Calculated properties

We ran r2SCAN on Ta (Im-3m, cubic) (relaxed [111] tensile loading at a fixed hydrostatic pressure of 8 GPa, with the pressurized crystal as the stress and strain reference) and found that its transverse strain (perpendicular to the load and to [1-10], at 1% tensile strain) is -0.3 %, its transverse strain (perpendicular to the load and to [1-10], at 2.5% tensile strain) is -0.8 %, its transverse strain (perpendicular to the load and to [1-10], at 5% tensile strain) is -1.6 %, its transverse strain (perpendicular to the load and to [1-10], at 7.5% tensile strain) is -2.4 %, its transverse strain (perpendicular to the load and to [1-10], at 8.8% tensile strain) is -3.0 % and its transverse strain (perpendicular to the load and to [1-10], at 10% tensile strain) is -3.5 %.